We ran DFT-r2SCAN on Ga at the fcc Ag Σ5 (210)[001] symmetric tilt GB (substituting for Ag 2.2 Å from the boundary plane, one solute atom per 0.75 nm²) (remark: this method missed its lab check) and found that its E$_{seg}$ vs. substitutional solute in bulk Ag (E$_{seg}$ < 0: segregation favored) is -0.28 eV.